## MoRu3 (space group P63/mmc), (0001) surface, 8.6 Å film
PBEsol results
remark: doubtful: it includes the strain energy of another functional's geometry
surface energy: 2.8 J/m2